Simulation summary

LAK ΔSCF on r2SCAN geometries predicts that an O atom (of a hydroxyl; neighbours Zn at 2.09 Å (which has 4 O), Zn at 2.11 Å (4 O), In at 2.26 Å (6 O); H at 0.975 Å; 0.98 Å from the defect) at interstitial H (charge +1; as a hydroxyl; nearest metals Zn at 2.4 Å, In at 2.5 Å, Zn at 2.6 Å, Ga at 3.3 Å and Ga at 3.7 Å) in a-InGaZnO₄ at a low density of 4.75 g/cm³ (remark: a learned potential made the glass; without the cell's charged background, about 0.2 eV higher per unit of positive charge) has an O 1s chemical shift in binding energy, referenced to the average of all O sites in the defect-free film of 1.61 eV.